TlNiGaF6 (space group P312), neutral Tl self-interstitial, 27-atom cell, from the pure elements | DFT-HSE06 (remark: doubtful: it includes the strain energy of another functional's geometry) | E_form: 2.6 eV
AuAlS2 (space group P2/c), (110) surface, 9.4 Å film | DFT-HSE06 | mean NN distance: 2.295 Å | vertical distance between the film's topmost and bottommost nuclei: 9.412 Å | minimum nearest-neighbour distance: 2.166 Å